Calculated properties

gas-phase dissociative electron attachment e⁻ + MgMe(OH) → Mg(OH) + CH3⁻ by ωB97M-V//ωB97X-D3(BJ) (remark: not checked against measurements) => minimum energy thermochemically required for the reaction at 0 K 2.79 eV
In2O3 in the amorphous phase, In atom (bonded to 6 O; 2.62 Å from the defect) at an O vacancy holding two H (charge +2; as one H on metal and a hydroxyl; the missing O was bonded to 4 In; nearest metals In at 2.0 Å, In at 2.3 Å, In at 2.4 Å, In at 3.0 Å and In at 3.7 Å) by LAK on r2SCAN geometries (remark: such values missed their lab check, which had only other elements; a learned potential made the glass) => indium-115 quadrupolar coupling C_Q -184 MHz
hydroxylated monoclinic HfO2(-111) surface (2.3 terminal OH/nm², 2.3 bridging OH/nm²), Hf atom (in C2H6HfN; bonded to N, and to 4 O of the surface) of the adsorbed product of the step O-H* + (O)2Hf(NMe2)2* → (O)3Hf(NMe2)* + HNMe2 (earlier: Hf(NMe2)4 binds at O-H and loses NMe2 as HNMe2, then the grafted group loses NMe2 as HNMe2 to another O-H), coverage 0.76 × 10¹⁴ cm⁻² by PBEsol ΔSCF on r2SCAN+rVV10 geometries (remark: its lab check passed, but had no case like this; the product may have lower forms; less sure for a transition metal in a compound) => Hf 4f7/2 CLS relative to the substrate component -1.03 eV
trigonal NV2 (space group #162), Cu diffusing by the vacancy mechanism, on the V sublattice, in a pair with one V vacancy by RPBE on r2SCAN geometries (remark: not checked against measurements) => vacancy–solute binding energy, positive for attraction 0.29 eV